- the (42-61) twin boundary in WC-type TaN: RPBE (remark: not checked against measurements) W_sep (work of separation) 2.93 J/m^2